Computed values

1. AsMn (space group P63/mmc, hexagonal), initial space group P63/mmc: GGA-PBE near-Fermi-level density of states (DOS, window half-width ≈ 0.2 eV) 0.707 states/eV per atom, average vF 3.357 10⁵ m/s, spin polarisation near the Fermi level -15.91 %, maximum site-projected spin moment 2.458 Bohr magnetons [measured: ordered moment = 2.7 μB (powder, for Mn, 293 K, form factor extrapolated to H = 0, neutron diffraction)]
2. Ca2GePd3 (space group R-3m, rhombohedral): LDA near-Fermi-level density of states (DOS, window half-width ≈ 0.2 eV) 0.327 states/eV per atom
3. SnPt2Te6 (space group P-3m1): r2SCAN+rVV10 near-Fermi-level density of states (DOS, window half-width ≈ 0.2 eV) 0.441 states/eV per atom
4. AgAu2Sb (space group P-6m2, hexagonal): r²SCAN near-Fermi-level density of states (DOS, window half-width ≈ 0.2 eV) 0.427 states/eV per atom, average vF 8.666 10⁵ m/s
5. Bi2Te3-type In2Te3 (space group R-3m): vdW-DF-C09 near-Fermi-level density of states (DOS, window half-width ≈ 0.2 eV) 0.277 states/eV per atom
6. Mo3CrN4 (space group P-3m1): GGA-PBE near-Fermi-level density of states (DOS, window half-width ≈ 0.2 eV) 0.573 states/eV per atom
7. CCdTe2 (space group R3m, rhombohedral): LDA near-Fermi-level density of states (DOS, window half-width ≈ 0.2 eV) 0.475 states/eV per atom, average vF 4.703 10⁵ m/s
8. CuCdS2 (space group P-4m2), at 2 GPa: r2SCAN+D3(BJ) near-Fermi-level density of states (DOS, window half-width ≈ 0.2 eV) 0.764 states/eV per atom, average vF 3.040 10⁵ m/s
9. BaPt5 (space group P6/mmm, hexagonal), (0001)-plane biaxial strain: +0.75%: GGA-PBEsol near-Fermi-level density of states (DOS, window half-width ≈ 0.2 eV) 0.640 states/eV per atom
10. S8TaV (space group P422, tetragonal): MS2 near-Fermi-level density of states (DOS, window half-width ≈ 0.2 eV) 0.307 states/eV per atom
11. Si4Ta3Zr (space group Pmm2, orthorhombic), under an applied pressure of 12 GPa: LDA near-Fermi-level density of states (DOS, window half-width ≈ 0.2 eV) 0.416 states/eV per atom
12. WC-type CCr (space group P-6m2, hexagonal), (0001)-plane biaxial strain: -2%: PW91 near-Fermi-level density of states (DOS, window half-width ≈ 0.2 eV) 0.304 states/eV per atom, average vF 3.873 10⁵ m/s, strain energy Es 15.35 meV atom⁻¹, ⟨σ∥⟩ (tension positive) -14.59 GPa